First-principles data

Task: estimate the HSE06 on r2SCAN geometries result for a Ga atom (bonded to 4 O; 2.50 Å from the defect) at interstitial H (charge -1; as a hydroxyl; nearest metals In at 2.5 Å, Ga at 2.5 Å, Ga at 2.6 Å, Zn at 2.6 Å and In at 3.1 Å) in reduced-density amorphous InGaZnO4 (ρ = 5.53 g cm⁻³) (remark: such values missed their lab check; a learned potential made the glass; metals trap two of the electrons, and in HSE06 such forms are almost never as stable as charge +1; includes a lasting rearrangement of the glass; the sign means little, as η is near 1).
Answer: ⁷¹Ga quadrupolar coupling constant C_Q -24.6 MHz